{"compound": "RbCuO2", "space_group": "Cmcm, orthorhombic", "method": "derived from AMSET without the carriers' screening of phonons (r2SCAN's bands fitted to HSE06's, with spin-orbit coupling), and from the phonons' Boltzmann equation (r2SCAN+U)", "n-type zT_max at 900 K with κ_lat extrapolated from 300 K": 0.273}
{"compound": "rock-salt potassium hydride", "method": "derived from AMSET without the carriers' screening of phonons (r2SCAN's bands fitted to HSE06's, with spin-orbit coupling), and from the phonons' Boltzmann equation (r2SCAN)", "n-type zT_max at 900 K with κ_lat extrapolated from 300 K": 0.296}
{"compound": "Ag2InGaS4", "space_group": "I-4, tetragonal", "method": "derived from AMSET without the carriers' screening of phonons (r2SCAN's bands fitted to HSE06's, with spin-orbit coupling), and from the phonons' Boltzmann equation (r2SCAN)", "n-type zT_max at 900 K with κ_lat extrapolated from 300 K": 1.012}
{"compound": "ZnWO4 (zinc tungstate)", "space_group": "P2/c, monoclinic", "method": "derived from AMSET without the carriers' screening of phonons (r2SCAN's bands fitted to HSE06's, with spin-orbit coupling), and from the phonons' Boltzmann equation (r2SCAN)", "n-type zT_max at 900 K with κ_lat extrapolated from 300 K": 0.098}
{"compound": "Cd4BeSe5", "space_group": "I-4", "method": "derived from AMSET without the carriers' screening of phonons (r2SCAN's bands fitted to HSE06's, with spin-orbit coupling), and from the phonons' Boltzmann equation (r2SCAN)", "n-type zT_max at 900 K with κ_lat extrapolated from 300 K": 0.281}
{"compound": "ZnBe3Se4", "space_group": "P-43m", "method": "derived from AMSET without the carriers' screening of phonons (r2SCAN's bands fitted to HSE06's, with spin-orbit coupling), and from the phonons' Boltzmann equation (r2SCAN+rVV10)", "n-type zT_max at 900 K with κ_lat extrapolated from 300 K": 0.199}
{"compound": "MgCdTe2", "space_group": "P-4m2, tetragonal", "method": "derived from AMSET without the carriers' screening of phonons (r2SCAN's bands fitted to HSE06's, with spin-orbit coupling), and from the phonons' Boltzmann equation (r2SCAN+rVV10)", "n-type zT_max at 900 K with κ_lat extrapolated from 300 K": 0.274}
{"compound": "BaCu2SnS4 (CBTS)", "space_group": "P3121, trigonal", "method": "derived from AMSET without the carriers' screening of phonons (r2SCAN's bands fitted to HSE06's, with spin-orbit coupling), and from the phonons' Boltzmann equation (r2SCAN+rVV10)", "n-type zT_max at 900 K with κ_lat extrapolated from 300 K": 0.446}